DFT results

Compound  Symmetry  Theory  Remark  Energy of the lowest plasmon for the best-conducting or the mean polarisation [eV]
rhombohedral SnAlMo₃Nb₃  R3, rhombohedral  r2SCAN+rVV10, for the best-conducting or the mean polarisation  above a zero of ε1 at 1.59 eV that is too damped to count  20.29